Calculated properties

With HSE06 ΔSCF on r²SCAN+rVV10 geometries, we obtain for a surface Hf atom (bonded to 6 O, and to Cl of the adsorbate; 1.5 Å below the adsorbate-free surface's top heavy atom) beside intact adsorbed SiH3Cl on hydroxylated (-111) surface of monoclinic HfO2 with 2.3 terminal and 2.3 bridging OH groups per nm² (surface coverage 0.76 nm⁻²) (remark: its lab check passed, but had no case like this; partly dissociated, with a bond stretched by over 18%; at best metastable, as a reacted form is lower; less sure for a transition metal in a compound) a Hf 4f7/2 BE shift from the substrate signal of 0.22 eV.

With r²SCAN ΔSCF on r²SCAN+rVV10 geometries, we obtain for a Hf atom (bonded to 4 Cl, and to C of the surface) of intact adsorbed HfCl4 on bare (11-20) face of 4H-SiC (surface coverage 0.93 nm⁻²) (remark: not checked against measurements; less sure, as electrons probably drifted into a level that the hole pulls down; less sure for a transition metal in a compound) a Hf 4f7/2 chemical shift referenced to the hafnium atom bonded to 4 Cl in the free HfCl4 molecule of -1.64 eV and a Hf 4f7/2 BE shift due to final-state effects, referenced to Hf with 4 bonded Cl neighbors in HfCl4 vapor of -1.89 eV.

With r²SCAN ΔSCF on r²SCAN+rVV10 geometries, we obtain for a Hf atom (bonded to 4 F, and to 3 O of the surface) of intact adsorbed HfF4 on hydroxylated anatase TiO2(001) surface (4.7 terminal OH/nm²) (surface coverage 0.78 nm⁻²) (remark: not checked against measurements; the real surface's full reconstruction is left out; less sure for a transition metal in a compound) a Hf 4f7/2 chemical shift referenced to the hafnium atom bonded to 4 F in the free HfF4 molecule of -2.39 eV, an initial-state contribution to the Hf 4f7/2 core-level shift relative to Hf bonded to 4 F in gas-phase HfF4 of -0.06 eV and a Hf 4f7/2 BE shift due to final-state effects, referenced to Hf with 4 bonded F neighbors in HfF4 vapor of -2.33 eV.

With PBEsol ΔSCF on r²SCAN+rVV10 geometries, we obtain for a Hf atom (in Cl3H5HfN3Ti; bonded to 3 N, and to 3 N of the surface) of the adsorbed product of the step Hf-N-H* + TiCl4 → Hf-N-TiCl3* + HCl (earlier: HfCl4 binds at N-H and loses Cl as HCl, then NH3 replaces the grafted group's Cl with NH2, releasing HCl (three times)) on NH2- and NH-covered beta-phase Si3N4(0001) (6.0 and 6.0 per nm², respectively) (surface coverage 0.67 nm⁻²) (remark: not checked against measurements; the product may have lower forms; less sure for a transition metal in a compound) a Hf 4f7/2 chemical shift referenced to the hafnium atom bonded to 4 Cl in the free HfCl4 molecule of -4.67 eV.

Calculations on a Hf atom (bonded to 4 Cl, and to 2 N of the surface) of intact adsorbed HfCl4 on GaN(10-10) with one NH2 on each surface Ga atom and one H on each surface N atom (surface coverage 1.01 nm⁻²) with PBEsol ΔSCF on r²SCAN+rVV10 geometries (remark: not checked against measurements; less sure for a transition metal in a compound) yield a Hf 4f7/2 chemical shift referenced to the hafnium atom bonded to 4 Cl in the free HfCl4 molecule of -3.21 eV.

Calculations on a Hf atom (in HfI2; bonded to 2 I, and to 3 Si and 3 Ni of the surface) of reacted HfI4 (split into HfI2 (on Ni and Si), I (on Ni) and I (on Si)) on bare (010) surface of NiSi (space group Pnma, b < a and b < c) (surface coverage 0.89 nm⁻²) with r²SCAN ΔSCF on r²SCAN+rVV10 geometries (remark: not checked against measurements; the thin slab distorts; the surface is metastable, as it has a lower form; other products may be lower; less sure for a transition metal in a compound) yield a Hf 4f7/2 BE shift from Hf with 4 bonded I neighbors in HfI4 vapor (WF of the adsorbate-free surface added) of -3.65 eV, a Hf 4f7/2 binding-energy shift excluding final-state relaxation, with the pre-adsorption surface work function added (reference: Hf bonded to 4 I in gas-phase HfI4) of -1.28 eV and a final-state (FS) term of the Hf 4f7/2 CLS (ref. Hf bound to 4 I in HfI4 gas, adsorbate-free surface WF added) of -2.37 eV.

Calculations on a Hf atom (bonded to 4 I, and to Co and 3 Si of the surface) of intact adsorbed HfI4 on clean CoSi2(111) with the surface stacking sequence Si/Co/Si (surface coverage 0.91 nm⁻²) with r²SCAN ΔSCF on r²SCAN+rVV10 geometries (remark: not checked against measurements; at best metastable, as a reacted form is lower; less sure for a transition metal in a compound) yield a Hf 4f7/2 BE shift from Hf with 4 bonded I neighbors in HfI4 vapor (WF of the adsorbate-free surface added) of -2.14 eV, a Hf 4f7/2 binding-energy shift excluding final-state relaxation, with the pre-adsorption surface work function added (reference: Hf bonded to 4 I in gas-phase HfI4) of 0.18 eV and a final-state (FS) term of the Hf 4f7/2 CLS (ref. Hf bound to 4 I in HfI4 gas, adsorbate-free surface WF added) of -2.32 eV.